gaseous Sb(NCO)3⁻, doublet, anion of: tris(isocyanato)antimony by ωB97X-D3(BJ) => shortest central atom–ligand distance d(Sb–N) 2.044 Å, max. central atom-ligand distance d(Sb-N) 2.283 Å, minimum bond angle θ(N–Sb–N) 84 deg, largest N–Sb–N bond angle 169 deg